C$_2$H$_4$ adsorbate on Rh(100) | RPBE//rev-vdW-DF2 (remark: the same calculation in rev-vdW-DF2 missed its lab check on binding energies) | harmonic Gibbs free energy of adsorption at 10 Pa and 200 °C: 0.50 eV | harmonic Gibbs free energy of adsorption at 10 Pa and 300 °C: 0.74 eV | harmonic Gibbs free energy of adsorption at 10 Pa and 400 °C: 0.97 eV
CH$_3$C(CH$_2$)OH adsorbed on the Al/Ru-terminated RuAl(110) surface | optB88-vdW//rev-vdW-DF2 (remark: the same calculation in rev-vdW-DF2 missed its lab check on binding energies) | harmonic Gibbs free energy of adsorption at 10 Pa and 200 °C: 0.02 eV | harmonic Gibbs free energy of adsorption at 10 Pa and 300 °C: 0.31 eV | harmonic Gibbs free energy of adsorption at 10 Pa and 400 °C: 0.59 eV